ZrSiO4 (I41/amd), vacancy of Zr next to interstitial H, charge -1, C1 symmetry, atom: the defect's H, with 1 O as neighbours by r2SCAN => H···A distance (A = nearest acceptor faced by O–H, here O) 2.08 Å, R(O···O) to the nearest acceptor faced by the O–H group 2.88 Å, O–H···O bond angle for the closest acceptor that O–H points towards 137 °
hexagonal La2O3 (P-3m1), Al on La's site next to interstitial H, charge +1, C1 but nearly Cs symmetry, atom: the defect's H, with 1 O and 3 La as neighbours by r2SCAN => H···A distance (A = nearest acceptor faced by O–H, here O) 2.21 Å, R(O···O) to the nearest acceptor faced by the O–H group 3 Å, O–H···O bond angle for the closest acceptor that O–H points towards 137 °